Simulation summary

Formula & Space group & Case & Functional & Remark & ΔE$_{sub}$ [eV] \\
\hline
PtS$_{7}$Sn$_{3}$Te & R3m, rhombohedral & Bi-on-Sn substitution, 1/6 substitution & r²SCAN+D3(BJ) & - & 1.24 \\
Pt$_{3}$Se$_{4}$ & R$\bar{3}$m, rhombohedral & I-on-Se substitution (site 2 of 2), 1/16 substitution & r²SCAN+rVV10 & - & 0.26 \\
stannite SnHgCu$_{2}$Te$_{4}$ & - & Si substituting for Cu (SiCu), site fraction 1/8 & MACE-MPA-0 (machine-learned potential) & - & 1.52 \\
ordered Mg$_{0.5}$Hg$_{0.5}$Te & P3m1, trigonal & Ag-on-Mg substitution, 1/9 substitution & r2SCAN meta-GGA & - & 2.46 \\
As$_{2}$BaRuTa & I$\bar{4}$m2, tetragonal & Ge-on-As substitution, 1/10 substitution & r2SCAN meta-GGA & - & 0.79 \\
CdCsLiTe$_{2}$ & I$\bar{4}$m2, tetragonal & Rb-on-Cs substitution, 1/9 substitution & HSE06 hybrid DFT & - & 0.18 \\
CdHgZnS3 & P21 & Ag substituting for Hg, 1 in 6 & MACE-MPA-0 (machine-learned potential) & - & 0.34 \\
Ba2Pt3AuGa4 & P-4m2 & Ir substituting for Pt (4-fold site), 1 in 12 & DFT (PBEsol) & - & 1.01 \\
ordered Mg$_{0.25}$Zn$_{0.75}$Se & P$\bar{4}$3m, cubic & Sb-on-Se substitution, 1/16 substitution & r²SCAN+D3(BJ)-ATM & - & 3.12 \\
rhombohedral perovskite CuLaO$_{3}$ & - & Y-on-La substitution, 1/8 substitution & HSE06 hybrid DFT & - & 0.36 \\
Al$_{3}$Ru$_{6}$Ti$_{2}$W & P$\bar{3}$m1, trigonal & Ag-on-Ti substitution, 1/6 substitution & r2SCAN meta-GGA & - & 3.65 \\
V2GaC & P63/mmc & Au substituting for V, 1 in 16 & optB88-vdW & doubtful: it includes the strain energy of another functional's geometry & 3.43 \\
Al$_{3}$AsGa$_{4}$Sb$_{6}$ & Cm, monoclinic & In-on-Ga substitution (site 3 of 4), 1/12 substitution & r²SCAN+SOC & doubtful: it includes the strain energy of another functional's geometry & 0.10 \\
ordered ZnSe$_{0.75}$Te$_{0.25}$ & Amm2, orthorhombic & Sb-on-Te substitution, 1/4 substitution & PET-OMAD-S (machine-learned potential) & - & 1.43 \\
Al$_{5}$InP$_{3}$Sb$_{3}$ & P3m1, trigonal & Cd-on-In substitution, 1/4 substitution & DFT (PBEsol) & - & -0.07 \\
As$_{4}$Co$_{2}$Pd$_{2}$Ti$_{3}$ & Pm, monoclinic & Au-on-Pd substitution (10-fold site), 1/6 substitution & PET-OMAD-S (machine-learned potential) & - & 1.06 \\
MgInAlO4 & Cm & Si substituting for Al (4-fold site), 1 in 4 & DFT (PBEsol) & - & 2.08 \\
Rh$_{3}$Zn & R$\bar{3}$m, rhombohedral & In-on-Zn substitution (site 2 of 2), 1/9 substitution & r²SCAN+SOC & doubtful: it includes the strain energy of another functional's geometry & -0.01 \\
Ag6InAl & R-3 & Pb substituting for In, 1 in 4 & r2SCAN meta-GGA & doubtful & 0.58 \\
N5S5Cl & C2/c & Se substituting for Cl, 1 in 4 & rVV10 & - & 2.51 \\
N$_{3}$NbTa$_{2}$ & P6$_{3}$/mmc, hexagonal & Sb-on-Ta substitution, 1/16 substitution & SevenNet-l3i5 (machine-learned potential) & - & 4.25 \\
Mo$_{3}$S$_{6}$Se$_{2}$Ta & P$\bar{6}$m2, hexagonal & P-on-S substitution (site 3 of 3), 1/18 substitution & r²SCAN+D3(BJ) & - & 1.80 \\
CdHg$_{2}$S$_{3}$ & C2, monoclinic & Bi-on-Hg substitution, 1/8 substitution & BEEF-vdW & - & 0.53 \\
Ba3Ga5 & P63/mmc & Sr substituting for Ba (18-fold site), 1 in 12 & r2SCAN meta-GGA & - & 0.33 \\
NaReF6 & Fm-3m & Mo substituting for Re, 1 in 4 & DFT (PBEsol) & - & -2.25 \\
Mg2SiO4 & Cmc21 & Ru substituting for Mg (4-fold site), 1 in 12 & HSE06 hybrid DFT & - & 5.60 \\
AlNbO4 & I41md & Ge substituting for Al, 1 in 6 & DFT (PBEsol) & doubtful & 4.30 \\
delta′-niobium nitride & P6$_{3}$/mmc, hexagonal & La-on-Nb substitution, 1/18 substitution & DFT-LDA & doubtful: it includes the strain energy of another functional's geometry & 2.21 \\
Ge$_{3}$Si$_{10}$Sn & R3m, rhombohedral & P-on-Si substitution (site 7 of 10), 1/30 substitution & r²SCAN+SOC & doubtful: it includes the strain energy of another functional's geometry & 0.38 \\
L12 Ni3Fe & Pm-3m & Pb substituting for Ni, 1 in 24 & DFT (PBEsol) & - & 2.19 \\
Ca2CoNiN2 & Pmmm & Os substituting for Co, 1 in 4 & DFT (PBEsol) & doubtful & 0.95 \\
Cr$_{3}$InMg$_{2}$S$_{8}$ & R$\bar{3}$m, rhombohedral & P-on-S substitution (next to 3 Cr and 1 Mg), 1/16 substitution & HSE06 hybrid DFT & not the ground state; doubtful: it includes the strain energy of another functional's geometry & 2.78 \\